Simulation summary

Measurements on Si3N4 (amorphous) find an electron mass of 0.5 m_e (film, approximate value). With DFT-PBEsol, we obtain for α-Si3N4 [P31c] (-1% biaxial strain in the (0001) plane) an electron effective mass of 0.68 m0. With DFT-PBEsol, we obtain for LiMg2Pt [Fm-3m] a cell volume per atom of 16.1 A^3/atom.